Simulation summary

| Crystal | Case | Theory | Remark | Result |
|---|---|---|---|---|
| N substituting for O near the a-SiO2/a-InGaZnO4 interface | distance to interface 1 = 2.5 Å, in a-InGaZnO4, nearest neighbors 1 × Ga, 1 × In, 1 × Zn | TASK | one site in one model; a metastable level in HSE06; includes a wider rearrangement of the stack; not converged with the cell's size; the same calculation in HSE06 missed its lab check | transition level above valence band of amorphous InGaZnO4 (+2/+1) 1.45 eV |
| Mg substituting for Al near the a-Al2O3/a-InGaZnO4 interface | d = 0.5 Å from interface 2 into a-Al2O3, local coordination 4 × O | hybrid DFT (HSE06) | one site in one model; a metastable level; not converged with the cell's size; this method missed its lab check | transition level above valence band of amorphous InGaZnO4 (0/-1) 1.15 eV; transition level below conduction band of amorphous InGaZnO4 (0/-1) 1.47 eV; transition level above valence band of amorphous Al2O3 (0/-1) 1.01 eV; transition level below conduction band of amorphous Al2O3 (0/-1) 4.43 eV |